Calculated properties

| crystal | symmetry | method | magnetic moment per atom [μ_B/atom] |
|---|---|---|---|
| Ni4Sn3 | Pm, no. 6 | r2SCAN | 0.0 |